Simulation summary

According to r2SCAN meta-GGA, a free-standing 2.97 nm thick (111) film of CoSi2 (Fm-3m) (29 atomic layers, both faces Si-terminated and cut 1.53 Å above the next Si layer, 300 K, current along [10-1], by projection on atomic spheres) has a share of the ballistic conductance (layer 25 from the top, Si) of 1.0 %, a share of the ballistic conductance (layer 26 from the top, Si) of 1.1 %, a share of the ballistic conductance (layer 27 from the top, Co) of 8.6 %, a share of the ballistic conductance (layer 28 from the top, Si) of 1.4 % and a share of the ballistic conductance (layer 29 from the top, Si) of 2.0 %.

According to r2SCAN meta-GGA, a free-standing 3.08 nm thick (100) film of Ag (Fm-3m) (15 atomic layers, 300 K, current along [011], by projection on atomic spheres) has a share of the ballistic conductance (layer 7 from the top) of 6.9 % and a share of the ballistic conductance (layer 8 from the top) of 6.9 %.

According to r2SCAN meta-GGA, a suspended (100)-oriented film, 0.77 nm in thickness, of nickel monosilicide (#62) (12-atomic-layer slab, Si-terminated on both sides, unrelaxed spacing of 0.87 Å to the subsurface Ni layer, ordered H adlayer (5.4 atoms/nm²) on the top surface, T = 300 K, transport along [010], projected onto atomic spheres) has a share of the ballistic conductance (on the adsorbed H) of 0.4 %, a share of the ballistic conductance (layer 1 from the top, Si) of 5.0 %, a share of the ballistic conductance (layer 2 from the top, Ni) of 10.5 %, a share of the ballistic conductance (layer 3 from the top, Ni) of 11.7 %, a share of the ballistic conductance (layer 4 from the top, Si) of 2.3 % and a share of the ballistic conductance (layer 5 from the top, Si) of 2.8 %.

According to r2SCAN meta-GGA, a free-standing 0.76 nm thick (110) film of Cu (Fm-3m) (6 atomic layers, with 5.5 N atoms/nm² adsorbed in an ordered layer on the top face, 300 K, current along [1-10], by projection on atomic spheres) (remark: the adsorbed layer is unstable against desorbing as molecules) has a share of the ballistic conductance (on the adsorbed N) of 7.1 %, a share of the ballistic conductance (layer 1 from the top) of 11.9 %, a share of the ballistic conductance (layer 2 from the top) of 13.3 %, a share of the ballistic conductance (layer 3 from the top) of 14.5 %, a share of the ballistic conductance (layer 4 from the top) of 20.4 % and a share of the ballistic conductance (layer 5 from the top) of 16.2 %.

According to DFT (PBEsol), a suspended (111)-oriented film, 1.22 nm in thickness, of cobalt monoaluminide (#221) (conduction along [10-1] at 300 K, decomposed by atomic-sphere projection, 15 layers of atoms, each face ending in aluminum) has a share of the ballistic conductance (layer 7 from the top, Al) of 0.5 % and a share of the ballistic conductance (layer 8 from the top, Co) of 8.6 %.

According to r2SCAN meta-GGA, a suspended (001)-oriented film, 0.62 nm in thickness, of Ru2Si (ruthenium silicide) (#62) (conduction along [010] at 300 K, partitioned by atomic-sphere projection weights, slab of 10 atomic layers cleaved to leave Si 0.24 Å above the underlying Ru plane on each face) has a share of the ballistic conductance (layer 1 from the top, Si) of 2.1 %, a share of the ballistic conductance (layer 2 from the top, Ru) of 19.5 %, a share of the ballistic conductance (layer 3 from the top, Ru) of 13.6 %, a share of the ballistic conductance (layer 4 from the top, Si) of 1.0 % and a share of the ballistic conductance (layer 5 from the top, Ru) of 13.7 %.

At the r2SCAN meta-GGA level, a free-standing 1.22 nm diameter [0001] nanowire of Ru (P63/mmc) (37 atoms per repeat, 300 K, current along the wire, by projection on atomic spheres) (remark: magnetic here, unlike the bulk, perhaps spuriously; functionals differ widely on its moments; the k-mesh may miscount a channel) shows a share of the ballistic conductance (on the undercoordinated atoms) of 67.0 %.

According to r2SCAN meta-GGA, a suspended (111)-oriented film, 0.95 nm in thickness, of gold (#225) (4 atomic layers thick, [10-1] transport at 300 K, states projected onto atom-centered spheres) has a share of the ballistic conductance (layer 1 from the top) of 26.4 % and a share of the ballistic conductance (layer 2 from the top) of 23.6 %.

At the r2SCAN meta-GGA level, a suspended (110)-oriented film, 1.81 nm in thickness, of moly disilicide (#139) (8 atomic planes, ordered array of 5.6 O adatoms per nm² on the upper surface, at 300 K, current flow in the [1-1-1] direction, resolved by projecting onto atom-centered spheres) shows a share of the ballistic conductance (layer 6 from the top, Mo/Si) of 6.2 %, a share of the ballistic conductance (layer 7 from the top, Mo/Si) of 7.4 % and a share of the ballistic conductance (layer 8 from the top, Mo/Si) of 38.5 %.

At the r2SCAN meta-GGA level, a suspended (111)-oriented film, 3.07 nm in thickness, of scandium trialuminide (#221) (13 atomic planes, ordered array of 3.5 H adatoms per nm² on the upper surface, at 300 K, current flow in the [10-1] direction, resolved by projecting onto atom-centered spheres) shows a share of the ballistic conductance (layer 6 from the top, Al/Sc) of 8.7 %, a share of the ballistic conductance (layer 7 from the top, Al/Sc) of 8.3 %, a share of the ballistic conductance (layer 8 from the top, Al/Sc) of 8.0 %, a share of the ballistic conductance (layer 9 from the top, Al/Sc) of 8.1 %, a share of the ballistic conductance (layer 10 from the top, Al/Sc) of 6.7 % and a share of the ballistic conductance (layer 11 from the top, Al/Sc) of 6.3 %.

At the r2SCAN meta-GGA level, a suspended (111)-oriented film, 3 nm in thickness, of molybdenum (#229) (33 atomic layers thick, [10-1] transport at 300 K, states projected onto atom-centered spheres) shows a share of the ballistic conductance (layer 13 from the top) of 3.1 %, a share of the ballistic conductance (layer 14 from the top) of 3.4 %, a share of the ballistic conductance (layer 15 from the top) of 3.0 %, a share of the ballistic conductance (layer 16 from the top) of 3.6 % and a share of the ballistic conductance (layer 17 from the top) of 3.2 %.

According to r2SCAN meta-GGA, a suspended (111)-oriented film, 0.37 nm in thickness, of titanium(III) nitride (#225) (conduction along [10-1] at 300 K, decomposed by atomic-sphere projection, 3 layers of atoms, each face ending in titanium) (remark: magnetic here, unlike the bulk, perhaps spuriously) has a share of the ballistic conductance (layer 1 from the top, Ti) of 48.8 % and a share of the ballistic conductance (layer 2 from the top, N) of 2.4 %.

According to r2SCAN meta-GGA, a suspended (001)-oriented film, 0.59 nm in thickness, of tantalum monoarsenide (#109) (4 atomic planes, asymmetric termination (top: Ta), 300 K, I ∥ in-plane <100> axis of lower conductance, from atomic-sphere weights) (remark: magnetic here, unlike the bulk, perhaps spuriously) has a share of the ballistic conductance (layer 1 from the top, Ta) of 47.8 %, a share of the ballistic conductance (layer 2 from the top, As) of 5.9 %, a share of the ballistic conductance (layer 3 from the top, Ta) of 29.8 % and a share of the ballistic conductance (layer 4 from the top, As) of 16.5 %.

According to r2SCAN meta-GGA, a suspended (110)-oriented film, 1.9 nm in thickness, of ruthenium monoaluminide (#221) (9 atomic planes, ordered array of 7.9 N adatoms per nm² on the upper surface, at 300 K, current flow in the [001] direction, resolved by projecting onto atom-centered spheres) has a share of the ballistic conductance (layer 6 from the top, Al/Ru) of 11.2 %, a share of the ballistic conductance (layer 7 from the top, Al/Ru) of 10.5 %, a share of the ballistic conductance (layer 8 from the top, Al/Ru) of 11.6 % and a share of the ballistic conductance (layer 9 from the top, Al/Ru) of 13.6 %.

At the r2SCAN meta-GGA level, a suspended (110)-oriented film, 0.61 nm in thickness, of nickel monoaluminide (#221) (3 atomic planes, ordered array of 8.6 Cl adatoms per nm² on the upper surface, at 300 K, current flow in the [001] direction, resolved by projecting onto atom-centered spheres) (remark: the adsorbed atoms are so close that they probably repel and overlap) shows a share of the ballistic conductance (on the adsorbed Cl) of 3.1 %, a share of the ballistic conductance (layer 1 from the top, Al/Ni) of 31.1 %, a share of the ballistic conductance (layer 2 from the top, Al/Ni) of 31.5 % and a share of the ballistic conductance (layer 3 from the top, Al/Ni) of 34.3 %.

According to r2SCAN meta-GGA, a free-standing 1.35 nm diameter [100] nanowire of CuAl2 (I4/mcm) (60 atoms per repeat, as Al40Cu20, 300 K, current along the wire, by projection on atomic spheres) (remark: partly reconstructed from the ideal cut; the k-mesh may miscount a channel) has a share of the ballistic conductance (on the undercoordinated atoms) of 55.0 %.

At the r2SCAN meta-GGA level, a suspended (112)-oriented film, 0.43 nm in thickness, of tantalum monophosphide (#109) (4 atomic planes, asymmetric terminations, upper face ending in Ta, 300 K, conduction in the [1-10] direction, site-projected within atomic spheres) (remark: gapped, so only thermal carriers conduct and the value is very unsure) shows a share of the ballistic conductance (layer 1 from the top, Ta) of 43.6 %, a share of the ballistic conductance (layer 2 from the top, P) of 4.0 %, a share of the ballistic conductance (layer 3 from the top, Ta) of 43.8 % and a share of the ballistic conductance (layer 4 from the top, P) of 8.6 %.

At the r2SCAN meta-GGA level, a suspended (001)-oriented film, 0.59 nm in thickness, of niobium monoarsenide (#109) (4 atomic layers thick, inequivalent surfaces, Nb termination on top, 300 K, current along the high-conductivity in-plane <100> axis, atomic-sphere projection) (remark: magnetic here, unlike the bulk, perhaps spuriously) shows a share of the ballistic conductance (layer 1 from the top, Nb) of 53.8 %, a share of the ballistic conductance (layer 2 from the top, As) of 5.7 %, a share of the ballistic conductance (layer 3 from the top, Nb) of 24.8 % and a share of the ballistic conductance (layer 4 from the top, As) of 15.7 %.

At the r2SCAN meta-GGA level, a free-standing [100] nanowire (d = 2.35 nm) of aluminium (#225) (longitudinal transport at 300 K, 109 atoms per period, from projections onto atom-centered spheres) (remark: the k-mesh may miscount a channel) shows a share of the ballistic conductance (on the undercoordinated atoms) of 40.0 %.

At the r2SCAN meta-GGA level, a free-standing [100] nanowire (d = 0.95 nm) of rhodium aluminide (#221) (16 atoms per unit cell, composition Al8Rh8, T = 300 K, transport along the wire axis, projected onto atomic spheres) shows a share of the ballistic conductance (on the undercoordinated atoms) of 78.0 %.

According to r2SCAN meta-GGA, a suspended (100)-oriented film, 0.93 nm in thickness, of Mo3Al intermetallic (#223) (7 atomic layers thick, two Al/Mo-terminated surfaces, T = 300 K, current parallel to the more resistive in-plane <100> axis, atomic-sphere projection) has a share of the ballistic conductance (layer 1 from the top, Al/Mo) of 22.0 %, a share of the ballistic conductance (layer 2 from the top, Mo) of 11.9 %, a share of the ballistic conductance (layer 3 from the top, Al/Mo) of 14.7 %, a share of the ballistic conductance (layer 4 from the top, Mo) of 7.6 %, a share of the ballistic conductance (layer 5 from the top, Al/Mo) of 10.3 % and a share of the ballistic conductance (layer 6 from the top, Mo) of 6.3 %.

According to r2SCAN meta-GGA, a free-standing 1.95 nm thick (001) film of WSi2 (I4/mmm) (15 atomic layers, both faces Si-terminated and cut 1.29 Å above the next W layer, 300 K, current along [010], by projection on atomic spheres) has a share of the ballistic conductance (layer 1 from the top, Si) of 7.5 %, a share of the ballistic conductance (layer 2 from the top, W) of 23.2 %, a share of the ballistic conductance (layer 3 from the top, Si) of 0.7 %, a share of the ballistic conductance (layer 4 from the top, Si) of 1.4 %, a share of the ballistic conductance (layer 5 from the top, W) of 10.7 % and a share of the ballistic conductance (layer 6 from the top, Si) of 0.9 %.

According to r2SCAN meta-GGA, a suspended (001)-oriented film, 0.64 nm in thickness, of titanium disilicide (#70) (a < b < c setting, 3 atomic layers thick, ordered Cl adlayer of 5.1 atoms/nm² on the top surface, T = 300 K, transport along [1-10], projected onto atomic spheres) has a share of the ballistic conductance (on the adsorbed Cl) of 2.9 %, a share of the ballistic conductance (layer 1 from the top, Ti/Si) of 27.9 %, a share of the ballistic conductance (layer 2 from the top, Ti/Si) of 28.9 % and a share of the ballistic conductance (layer 3 from the top, Ti/Si) of 40.2 %.

At the r2SCAN meta-GGA level, a free-standing 1.71 nm thick (100) film of Rh (Fm-3m) (9 atomic layers, 300 K, current along [011], by projection on atomic spheres) shows a share of the ballistic conductance (layer 1 from the top) of 12.4 %, a share of the ballistic conductance (layer 2 from the top) of 11.8 %, a share of the ballistic conductance (layer 3 from the top) of 10.0 %, a share of the ballistic conductance (layer 4 from the top) of 10.6 % and a share of the ballistic conductance (layer 5 from the top) of 10.4 %.